Crystal  Symmetry  System  Theory  Remark  Result
SrPtTeO6  P312  -4.5% biaxial strain in the (0001) plane, other dimensions held  GGA-PBEsol  -  strain energy 64.67 meV/atom; mean in-plane stress (negative in compression) -17.76 GPa
Ba3In2O6  I4/mmm  +1.5% shear strain between [110] and [001]  BEEF-vdW  -  strain energy 0.478 meV/atom; tangential stress 0.558 GPa
triclinic ZnCdSn2P3As  P1, #1  (001) in-plane biaxial strain of +2%  GGA-PBEsol  -  strain energy 5.187 meV/atom; mean in-plane stress (negative in compression) 1.675 GPa
tetragonal B3As2Sb  I-4m2, #119  +4.5% shear, axes [001] and [110]  r2SCAN meta-GGA  -  strain energy 12.82 meV/atom; tangential stress 6.030 GPa
hexagonal Ca3SeC3  P-6m2, #187  uniaxial [0001] strain of -1.5%  rev-vdW-DF2  -  strain energy 1.697 meV/atom; uniaxial stress (tension positive) -1.937 GPa
ScIn2AlN4  Cmmm  -1% uniaxial strain along [001]  DFT-LDA  -  strain energy 1.261 meV/atom; uniaxial stress (tension positive) -3.514 GPa
monoclinic strontium tungsten oxide (Sr2WO5)  C2/c, #15  (001) in-plane biaxial strain of +2.4%  DFT-LDA  -  strain energy 9.834 meV/atom; mean in-plane stress (negative in compression) 2.739 GPa
tetragonal La3RuZn2 intermetallic  P4/mmm, #123  (001) in-plane biaxial strain of -0.8%  MACE-MPA-0 (machine-learned potential)  -  strain energy 0.443 meV/atom; mean in-plane stress (negative in compression) -0.349 GPa
trigonal cesium tin lead antimonide (Cs4Sn3PbSb4)  P3m1, #156  (10-10) in-plane biaxial strain of -1.6%  GGA-PBEsol  -  strain energy 2.214 meV/atom; mean in-plane stress (negative in compression) -0.552 GPa
3C-carborundum  -  (111) in-plane biaxial strain of +1.5%  MEAM (force field)  -  strain energy 6.475 meV/atom; mean in-plane stress (negative in compression) 6.569 GPa
MgAl2O4  Cmcm  +2.25% uniaxial strain along [100]  GGA-PBEsol  -  strain energy 5.891 meV/atom; uniaxial stress (tension positive) 9.568 GPa
orthorhombic Al6PAs5  C222, #21  (001) in-plane biaxial strain of +1.5%  OFR2  -  strain energy 3.387 meV/atom; mean in-plane stress (negative in compression) 1.668 GPa
BiTeF  P3m1  +0.8% uniaxial strain along [11-20]  rVV10  -  strain energy 0.279 meV/atom; uniaxial stress (tension positive) 0.433 GPa
tetragonal HfAg5 intermetallic  P4/mmm, #123  (001) in-plane biaxial strain of +1%  mBEEF  doubtful  strain energy 1.162 meV/atom
triclinic CuNb2S5O  P1, #1  +4.5% uniaxial deformation along [010], cell otherwise fixed  PET-OMAD-S (machine-learned potential)  -  strain energy 10.19 meV/atom; uniaxial stress (tension positive) 3.533 GPa
Ba2SrH3O3Br3  R3  +2% uniaxial strain along [11-20], other dimensions held  SevenNet-l3i5 (machine-learned potential)  -  strain energy 1.540 meV/atom; uniaxial stress (tension positive) 1.097 GPa
triclinic HgGaAlS3Se  P1, #1  (010) in-plane biaxial strain of -3%  DFT-LDA  -  strain energy 11.14 meV/atom; mean in-plane stress (negative in compression) -2.692 GPa
B1 barium monoxide  -  (110) in-plane biaxial strain of +1%  r2SCAN meta-GGA  -  strain energy 1.523 meV/atom; mean in-plane stress (negative in compression) 1.314 GPa
Mg3BN3  P63/mmc  -0.75% biaxial strain in the (0001) plane  rVV10  -  strain energy 0.956 meV/atom; mean in-plane stress (negative in compression) -1.639 GPa
cubic Pt7Ni intermetallic  Fm-3m, #225  (001) biaxial strain, ε_∥ = +2%, ε_⊥ = 0  MEAM (force field)  -  strain energy 19.83 meV/atom; mean in-plane stress (negative in compression) 10.28 GPa
orthorhombic HfZrO4 (hafnium zirconate)  Pmmn, #59  +1.5% shear, axes [010] and [100]  r2SCAN meta-GGA  -  strain energy 1.396 meV/atom; tangential stress 2.663 GPa
cubic calcium difluoride  -  (110) biaxial strain, ε_∥ = +3%, ε_⊥ = 0  r2SCAN meta-GGA  -  strain energy 14.34 meV/atom; mean in-plane stress (negative in compression) 5.306 GPa
Ba2HfS2Se2  I4/mmm  -1.2% biaxial strain in the (001) plane  SG4  -  strain energy 4.038 meV/atom; mean in-plane stress (negative in compression) -1.950 GPa
KN3  R-3m  +6.75% shear strain between [1-100] and [11-20]  r2SCAN+D3(BJ)-ATM  -  strain energy 1.317 meV/atom; tangential stress 0.314 GPa